formula, space group, theory, remark, bulk modulus [GPa]
LaCo2AsN, No. 63, DFT (r2SCAN), "In frozen waves, with the same functional and other k-points, the mode nearest to the one at 474 cm⁻¹ lies at 494, so that frequency is doubtful", 138